r2SCAN on HSE06 geometries predicts that the S_O-Cuᵢ associate in monoclinic HfO₂ (charge +2, spin 1/2, on the O site with 3 Hf at a mean 2.08 Å, about C1 symmetry, nucleus: O with 1 Cu at 1.95 Å and 3 Hf at 2.14 to 2.18 Å, 1.95 Å from the atom with the most spin) (remark: in a test radical the isotropic part was over 25% off the all-electron value) has an isotropic hyperfine parameter a for ¹⁷O of -33.1 MHz and an anisotropic part b of the ¹⁷O hyperfine interaction (A∥ = a_iso + 2b) of -16.2 MHz.
DFT-HSE06 gives Mg on Al's site next to Si on Al's site in alpha-Al2O3 (space group R-3c) (charge -1, spin 1/2, about C1 symmetry, nucleus: O with 1 Si at 1.74 Å and 3 Al at 1.87 to 2.12 Å, 1.74 Å from the atom with the most spin) (remark: this charge is never the stable one) an isotropic hyperfine parameter a for ¹⁷O of -104 MHz, an anisotropic part b of the ¹⁷O hyperfine interaction (A∥ = a_iso + 2b) of -8.22 MHz, a quadrupolar coupling constant χ of oxygen-17 of -3.08 MHz, an electric field gradient asymmetry parameter of 0.87, a spin density integrated over the atom's Voronoi cell of 0.055 electrons and a spin-up minus spin-down s occupation in the atom's PAW sphere of 0.011 electrons.